[r²SCAN+rVV10] tellurium dioxide (P2₁2₁2₁): shear modulus = 34 GPa, Young's modulus = 76 GPa; vs experiment: TeO2 (amorphous): Young's modulus 50.7 GPa (298 K, ultrasonic); TeO2 (paratellurite, P41212): shear modulus 20.4 GPa (298 K, isotropic average)
[r²SCAN+rVV10] LiCu₃TiTe₄ (P4̄3m): formation energy = -0.51 eV per atom
[HSE] Sn₆SiO₈ (F4̄3m): calculated least direct gap = 2.62 eV, calculated band gap with spin-orbit coupling = 2.25 eV, density = 5.16 g/cm³, energy above competing phases = 54 meV/atom
[r²SCAN] Sc₄HfN₅ (Immm), point defect V_{N}⁰, N-rich limit: formation energy = 4.41 eV